hexagonal BaPt3Cu2 in P6/mmm by HSEsol → atomic volume 17.6 Å³ per atom
hexagonal Ti5Nb in P6/mmm by r2SCAN meta-GGA → ρ 5.323 g/cm3, average nearest-neighbor distance ⟨dNN⟩ 2.713 angstrom, unit cell dimension a 4.617 angstrom, unit cell dimension c 5.614 angstrom, ⟨d⟩ from the Nb site to its 14 NNs 2.976 angstrom